First-principles data

When a Ga atom (bonded to 6 O at 1.93 to 2.17 Å) in Ga-Zn-O in the amorphous phase (Ga:Zn at. ratio 2:1) (defect-free, melt-quenched sample 6) is calculated with LAK on r²SCAN geometries (remark: such values missed their lab check; a learned potential made the glass), the ⁷¹Ga NMR quadrupolar coupling parameter C_Q is 21.1 MHz.
When a Ga atom (bonded to 5 O; to 4 O without the defect; 3.56 Å from the defect) at an O vacancy (charge +2; the missing O was bonded to 1 In and 2 Ga; nearest metals In at 2.3 Å, Ga at 2.5 Å, Ga at 2.9 Å, Ga at 3.1 Å and Ga at 3.3 Å) in In-Ga-O in the amorphous phase (In:Ga at. ratio 1:5) is calculated with LAK on r²SCAN geometries (remark: such values missed their lab check; a learned potential made the glass; includes a lasting rearrangement of the glass), the ⁷¹Ga NMR quadrupolar coupling parameter C_Q is 17.7 MHz.
We ran HSE06 on r²SCAN geometries on a Ga atom (bonded to 4 O; 3.37 Å from the defect) at interstitial H (charge -1; as H on metal; nearest metals Ga at 1.5 Å, Ga at 2.6 Å, Ga at 3.4 Å, Ga at 3.4 Å and Ga at 3.5 Å) in amorphous Ga2O3 (remark: such values missed their lab check; a learned potential made the glass; usually not the lowest form at this charge) and found that its ⁷¹Ga NMR quadrupolar coupling parameter C_Q is -24.9 MHz.
We ran DFT-r2SCAN on a Ga atom (bonded to 4 O; 3.59 Å from the defect) at an O vacancy (charge +2; the missing O was bonded to 1 In and 2 Ga; nearest metals In at 2.4 Å, Ga at 2.5 Å, Ga at 2.6 Å, Ga at 2.8 Å and Ga at 3.2 Å) in In-Ga-O in the amorphous phase (In:Ga at. ratio 1:2) (remark: such values missed their lab check; a learned potential made the glass; includes a lasting rearrangement of the glass) and found that its ⁷¹Ga NMR quadrupolar coupling parameter C_Q is 18.8 MHz and its quadrupolar asymmetry parameter η_Q is 0.88.